According to PET-OMat-S (machine-learned potential), rhombohedral Co6 Fe2 Ni1 Y3 in R-3m has a shear modulus (VRH average) of 38.21 GPa, an isotropic Young's modulus in the Voigt–Reuss–Hill (VRH) scheme of 102.6 GPa, a C11 of 158.9 GPa, a C12 of 90.91 GPa, a C13 of 74.55 GPa and a C33 of 180.0 GPa. At the MACE-MPA-0 (machine-learned potential) level, monoclinic K1 Rb1 Te5 in Cm shows a shear modulus (VRH average) of 4.80 GPa, an isotropic Young's modulus in the Voigt–Reuss–Hill (VRH) scheme of 12.85 GPa, an isotropic Poisson ratio (VRH) of 0.339, a longitudinal sound velocity v_l (polycrystalline) of 2.093 km/s, a speed of sound (shear waves, polycrystal) of 1.034 km/s and an elastic Debye temperature θ_D of 100.8 K.